DFT results

The mean line of the regular Hf atoms inside the amorphous HfO2 in a stack of HfO2 on InGa3Zn2O8 (both amorphous) was studied in r2SCAN ΔSCF on HSE06 geometries (remark: one small model of the interface), where its difference of the Hf 4f binding energy from that of gaseous HfF4 (the solid's counted from the valence band maximum of amorphous InGa3Zn2O8, and the gas's from the vacuum level) equals -10.82 eV.

The reaction PCl3 → PCl2* + Cl* (opening one of the surface's Si-Si bonds) on Si(100)-(2×1), with one H on each dimer atom (1.18 nm² cell, gas at 10 Pa) was studied in transition-state theory on optB88-vdW//r2SCAN+rVV10 (remark: r2SCAN+rVV10 missed its lab check on sticking probabilities; with estimated vibrations), where its log10 of the net rate per site in s⁻¹, ignoring competing reactions (150 °C) equals -14.0, its log10 of the net rate per site in s⁻¹, ignoring competing reactions (250 °C) equals -11.4, its log10 of the net rate per site in s⁻¹, ignoring competing reactions (350 °C) equals -9.6 and its log10 of the net rate per site in s⁻¹, ignoring competing reactions (450 °C) equals -8.2.

The etch step *WCl3 + *Cl → WCl4(g) (the W is an adatom, and takes Cl from the terrace) on W(110) with 5.3×10¹⁴ Cl/cm² on its terrace (1.13 nm² cell) was studied in r2SCAN+rVV10 (remark: the open-shell product is less sure), where its zero-point correction to the reaction energy (to the separated products) equals -0.05 eV.

Within unimolecular rate theory on r2SCAN-D4//PBE0-D3(BJ), gaseous Al(CH3CH(CH2)CH3)Cl2 (10 Pa in 100 Pa of N2) (remark: the same calculation in ωB97M-V missed its lab check on main-group rates) is found to have a log10 of the total one-step unimolecular decomposition rate in s⁻¹ (100 °C) of -2.3, a log10 of the total one-step unimolecular decomposition rate in s⁻¹ (200 °C) of 0.8, a log10 of the total one-step unimolecular decomposition rate in s⁻¹ (300 °C) of 2.9, a log10 of the total one-step unimolecular decomposition rate in s⁻¹ (400 °C) of 4.3 and a temperature at which the total one-step unimolecular decomposition rate reaches 0.01 s⁻¹ of 110 °C.

Within r2SCAN-D4//ωB97X-D3(BJ), the gas-phase dissociative ionization e⁻ + AsH(tBu) → As(tBu) + H⁺ + 2 e⁻ (remark: not checked against measurements) is found to have a thermochemical threshold energy at 0 K of 16.51 eV.

the reaction SiN(CH3)2* + H* → HN(CH3)2* + Si* on Si-terminated Mo5Si3(110) was studied in RPBE//rev-vdW-DF2 (remark: the saddle is only one stage's, and another may be higher; DFT didn't follow the whole path), where its activation barrier from the separately adsorbed reactants equals 2.12 eV.

An O atom (neighbours Zn at 2.00 Å (which has 4 O), In at 2.10 Å (5 O), In at 2.11 Å (6 O), Zn at 2.13 Å (4 O); 2.59 Å from the defect) at an O vacancy (charge 0; the missing O was bonded to 2 In and 2 Zn; nearest metals In at 1.4 Å, Zn at 2.2 Å, Zn at 2.6 Å, Zn at 2.6 Å and In at 2.7 Å) in non-crystalline In–Ga–Zn oxide with [In]:[Ga]:[Zn] = 5:1:6 was studied in r2SCAN with half a core hole (remark: such values missed their lab check; a learned potential made the glass), where its shift of the onset of the O K-edge absorption (relative to the same atom without the defect) equals -0.39 eV and its shift of the centroid of the O K-edge absorption (relative to the same atom without the defect) equals -0.19 eV.

Within ωB97M-V//ωB97X-D3(BJ), gaseous MoF2⁻ (sextet, anion of: molybdenum difluoride) (remark: a ground state's spin is unsure) is found to have an electronic energy of the quartet relative to the sextet of 0.10 eV.

Within PBE0-D3(BJ), the gas-phase reaction SiMe(NMe2)3 + NH3 → Si(NH2)(NMe2)3 + CH4 is found to have a magnitude of the transition state's imaginary frequency of 724 cm-1, a N-H distance in the transition state (breaking bond) of 1.103 Å, a Si-C distance in the transition state (breaking bond) of 2.520 Å, a C-H distance in the transition state (forming bond) of 1.642 Å and a Si-N distance in the transition state (forming bond) of 1.905 Å.

The hydrogen interstitial (H_i) in α-quartz silicon dioxide (charge -1, C1 symmetry) was studied in RPBE at r2SCAN's lattice, where its bond length H-Si (at the defect) equals 1.509 Å.

Within HSE06 ΔSCF on r2SCAN+rVV10 geometries, a surface Zn atom (bonded to 3 F and O, and to Cl of the adsorbate; 1.4 Å below the adsorbate-free surface's top heavy atom; Zn-F 1.93 to 2.13 Å, Zn-O 2.05 Å, Zn-adsorbate Cl 2.30 Å) beside reacted HfCl4 (split into Cl3Hf (on F, O and Zn) and Cl (on Zn)) on fluorinated wurtzite ZnO(10-10), with 11.9 F per nm² (coverage 0.75 per nm²) (remark: its lab check passed, but had no case like this; the surface is metastable, as it has a lower form; its calibration, in a metal, may not carry over; other products may be lower) is found to have a core-level Zn 2p3/2 binding energy (from the vacuum level of the adsorbate-free surface, calibrated to one measured line) of 1029.23 eV.

the product complex of the gas-phase silylation Nb((CH3)3CN)(N(CH3)2)3 + Si2H6 → Nb((CH3)3CN)(N(CH3)2)2(SiH3) + SiH3N(CH3)2 (singlet) was studied in PBE0-D3(BJ)//ωB97X-D3(BJ) (remark: not checked against measurements), where its enthalpy at 298 K relative to the separated reactants equals -2.2 kJ/mol.

An O atom (bonded to 3 In; 3.48 Å from the defect) at interstitial H (charge +1; as a hydroxyl; nearest metals Zn at 2.3 Å, Zn at 2.3 Å, In at 2.6 Å, In at 2.9 Å and In at 3.0 Å) in non-crystalline In–Ga–Zn oxide with [In]:[Ga]:[Zn] = 3:1:2 was studied in r2SCAN meta-GGA (remark: such values missed their lab check; a learned potential made the glass), where its quadrupole coupling C_Q of ¹⁷O equals 4.40 MHz and its field-gradient asymmetry η equals 0.66.

Within r2SCAN+rVV10//rev-vdW-DF2, Ru(CH3C(CH2)C(CH2)CH2) adsorbed on Ru/Si-terminated CsCl-type RuSi(110) (remark: the same calculation in rev-vdW-DF2 missed its lab check) is found to have a formation energy (against Ru(s), CH4(g) and H2(g)) of 6.19 eV.

Within r2SCAN meta-GGA, S substituting for Co at the coincidence interface of B20 CoSi(001) with Ru(0001) (substituting on the most open Co site, one solute atom per 0.96 nm², matched at 5:15 surface cells, rotated by 11.6°, Ru strained by 2.5% and -1.4%) (remark: not checked against measurements; an idealized interface, with no sites tried inside the Ru; the host has moments that may be an artifact; the interface was relaxed in a higher electronic state; the solute relaxes over 1 Å off that site) is found to have a segregation energy from a substitutional site in bulk CoSi (negative if bound) of -3.41 eV.

The hydrogen interstitial next to the hydrogen interstitial (H_i–H_i) in disilicon dinitride oxide (Si2N2O) (Cmc2_1, No. 36) (charge 0, Cs symmetry, atom: one of the defect's two H, with 1 H as neighbours) was studied in r2SCAN meta-GGA, where its single-atom (Einstein) wavenumber (stiffest axis, with all other atoms held) equals 3196 cm-1, its single-atom (Einstein) wavenumber (middle axis, with all other atoms held) equals 480 cm-1 and its single-atom (Einstein) wavenumber (softest axis, with all other atoms held) equals 469 cm-1.

Within r2SCAN+rVV10, the etch step *RuF4 + *F → RuF5(g) (the Ru is an adatom, and takes F from the terrace) on Ru(0001) with 8.9 F per nm² on its terrace (1.01 nm² cell) (remark: the open-shell product is less sure) is found to have a zero-point correction to the reaction energy (to the separated products) of 0.00 eV.

Within r2SCAN meta-GGA, GaN (wurtzite), Sc content 50% of cation sites ((0001) film at -1% biaxial strain, one quasi-random Ga24Sc24N48 cell, uniform polarization reversal through the layered hexagonal structure) (remark: the same calculation in r2SCAN+rVV10 missed its lab check; real films switch at far lower fields) is found to have an intrinsic coercive field from the path's steepest slope (forward) of 19.8 MV/cm and an intrinsic coercive field from the path's steepest slope (backward) of 19.6 MV/cm.

an N vacancy near the interface of Si3N4 deposited on the polar faces of GaN (5.3 Å into the amorphous Si3N4 from interface 2, the N face, (000-1), of GaN against Si3N4, at a site bonded to 3 Si) was studied in TASK (remark: one site in one model; a metastable level in HSE06; includes a wider rearrangement of the stack; not converged with the cell's size; the same calculation in HSE06 missed its lab check), where its transition level above valence band of GaN (+3/+2) equals 1.69 eV.

the elementary step CHCHCHCHCH* + * → CHCHCCHCH* + H* on Ni(111) was studied in optB88-vdW//rev-vdW-DF2 (remark: not checked against measurements), where its reaction energy (each species adsorbed separately) equals -0.19 eV.

substitutional Mn at a lattice site 2.2 Å below the stepped Ir(211) surface was studied in rev-vdW-DF2 (remark: its moment differs between functionals, so its structure may too), where its change in the slab's magnetic moment equals 2.7 μB.

Within DFT (PBEsol), W on Rh's site in RhSi (Pnma) (remark: not checked against measurements) is found to have a formation energy relative to that of W's most stable site (extreme Rh-rich limit, where a native defect costs no energy) of 2.33 eV, a formation energy relative to that of W's most stable site (extreme Si-rich limit, where a native defect costs no energy) of 0.00 eV and a formation energy relative to that of W's most stable site (chemical potentials midway between their two extremes) of 0.00 eV.

MoO2Cl2 adsorbed on bare RuAl(110) (coverage 1.00 per nm², intact) was studied in vdW-DF2 (remark: partly dissociated, with a bond stretched by over 18%; at best metastable, as a reacted form is lower in r2SCAN+rVV10), where its shortest bond from adsorbate Mo to surface Ru equals 2.69 Å.

Within scalar-relativistic LDA, the He + B system (two neutral atoms in free space) (lowest electronic state found, relative to the separate atoms) (remark: not checked against measurements) is found to have an interaction energy (0.25 Å apart) of 215.6 eV, an interaction energy (0.3 Å apart) of 151.8 eV, an interaction energy (0.35 Å apart) of 108.9 eV, an interaction energy (0.4 Å apart) of 78.85 eV, an interaction energy (0.45 Å apart) of 57.55 eV and an interaction energy (0.5 Å apart) of 42.29 eV.

Within r2SCAN meta-GGA, a Zn atom (bonded to 4 O at 1.89 to 2.13 Å) in amorphous In-Ga-Zn oxide (In:Ga:Zn = 2:1:2) (defect-free, quenched sample 1) (remark: such values missed their lab check; a learned potential made the glass) is found to have a quadrupole coupling C_Q of ⁶⁷Zn of 28.3 MHz and a field-gradient asymmetry η of 0.31.

the reaction H3PO4 + GeCl(OH)2(OGeH3) → P(O)(OH)2(OGeCl(OH)2) + GeH3(OH) in aqueous solution (undissociated molecules at 1 mol/L in pure water, no explicit solvent) was studied in ωB97M-V/C-PCM//B3LYP-D4 (remark: checked against only a few measurements), where its Gibbs energy of reaction at 25 °C equals 14.6 kJ/mol.

the gas-phase reaction AlH2(nPr) → AlH2 + nPr was studied in a collision-limit estimate on r2SCAN-D4//PBE0-D3(BJ) (remark: not checked against measurements), where its log10 of an upper bound on the high-pressure rate constant in s⁻¹ (200 °C) equals -13.9, its log10 of an upper bound on the high-pressure rate constant in s⁻¹ (300 °C) equals -8.3 and its log10 of an upper bound on the high-pressure rate constant in s⁻¹ (400 °C) equals -4.3.

HfCl4 adsorbed on a full inhibitor layer of trichloro(propyl)silane (bound by Si(nPr)Cl3 + H* → SiC3H7Cl2* + HCl; 2.6 per nm²), less one molecule per cell, on a-Si3N4 with 4.3 NH2/nm² and 4.3 NH/nm² (1.16 nm² cell) was studied in HSE06-D3(BJ)//r2SCAN+rVV10 (remark: not checked against measurements; one patch of a glass that a learned potential made; the slab has a lower form), where its molecular adsorption energy (negative if bound) equals -0.66 eV.

Within r2SCAN meta-GGA, an extra Zn atom in amorphous MgAl2O4 (charge +1, mean over cells' lowest sites) (remark: a learned potential made the glass) is found to have a Bader charge of Zn of 0.73 e and a net spin moment of 1 μB.

An In atom (bonded to 5 O; 2.45 Å from the defect) at interstitial H (charge -1; as a hydroxyl; nearest metals In at 2.4 Å, In at 2.4 Å, In at 2.5 Å, In at 2.9 Å and Ga at 3.0 Å) in non-crystalline In–Ga–Zn oxide with [In]:[Ga]:[Zn] = 4:1:1 was studied in r2SCAN meta-GGA (remark: not checked against measurements; a learned potential made the glass; metals trap two of the electrons, and in HSE06 such forms are almost never as stable as charge +1; includes a lasting rearrangement of the glass; without the cell's charged background, about 0.2 eV higher per unit of positive charge; with the core hole its sign may differ), where its initial-state In 1s binding-energy shift (relative to its element's mean in the defect-free film) equals 0.29 eV and its initial-state In 1s binding-energy shift (relative to the same atom without the defect) equals -0.01 eV.

the reactant complex of the gas-phase protolysis Ir(acac)(cod) + HCl → Ir(cod)Cl + Hacac (singlet; Hacac: acetylacetone (enol), acac: acetylacetonate, cod: 1,5-cyclooctadiene) was studied in ωB97X-D3(BJ), where its Ir-O distance (bond that the reaction breaks) equals 2.05 Å, its Ir-O Mayer bond order (bond that the reaction breaks) equals 0.94, its H-Cl distance (bond that the reaction breaks) equals 1.33 Å, its H-Cl Mayer bond order (bond that the reaction breaks) equals 0.77, its Ir-Cl distance (bond that the reaction forms) equals 3.44 Å and its Ir-Cl Mayer bond order (bond that the reaction forms) equals 0.13.

Within optB88-vdW//r2SCAN+rVV10, dichlorobis(cyclopentadienyl)hafnium adsorbed on bare (110) face of molybdenum (1.12 nm² cell) (remark: not checked against measurements) is found to have a molecular adsorption energy (negative if bound) of -2.06 eV.